Calculated properties

RPBE on rescaled r2SCAN geometries gives one O atom captured by the C monovacancy in tetragonal Ti2CN (I4_1/amd) (O-Ti coordination number 6, one N leaves its site to form the antisite N_C) (remark: not checked against measurements; the lowest interstitial has a host atom off its site, which may take a high barrier to reach; in the undisturbed crystal it would dissolve less, bind to vacancies much more strongly and perhaps move faster; the lone vacancy reconstructs, with one N atom moved from its own site to a site of C) an interstitial O–vacancy binding energy without zero-point correction (positive = attractive) of 4.82 eV and a vacancy trap binding energy for the oxygen interstitial (attraction positive, r2SCAN ZPVE included) of 4.82 eV.